According to ωB97M-V//PBE0-D3(BJ), the gas-phase reaction GaH3 + H2S → GaH2(SH) + H2 (remark: not checked against measurements) has a reaction enthalpy at 298 K of -81.4 kJ/mol, a Gibbs energy of reaction at 298 K and 1 bar of -77 kJ/mol, a Gibbs energy of reaction at 500 K and 1 bar of -74 kJ/mol and a Gibbs energy of reaction at 700 K and 1 bar of -73 kJ/mol.
According to PBE0-D3(BJ), the gas-phase reaction Al(iPr-amd)(C2H5)2 → Al(CH3CH(CH3)NC(CH2)NCH(CH3)CH3)(C2H5) + C2H6 (iPr-amd: N,N'-diisopropylacetamidinate) (remark: not checked against measurements) has a reaction enthalpy at 298 K of 141.1 kJ/mol and a reaction entropy at 298 K and 1 bar of 145 J/(mol K).
At the PW6B95-D3(BJ)//ωB97X-D3(BJ) level, the gas-phase reaction CH3CH2OH + Si(NH2)4 → NH3 + Si(NH2)3(OCH2CH3) (second reactant: a molecular model of an amino group; surface modeled: silicon nitride) (remark: not checked against measurements) shows a reaction enthalpy at 298 K of -48.4 kJ/mol.
According to RPBE//PBE0-D3(BJ), the gas-phase reaction CH3CH2CH2CH2CH3 → CH3CH2CH2CHCH2 + H2 (remark: not checked against measurements) has a reaction enthalpy at 298 K of 110.7 kJ/mol.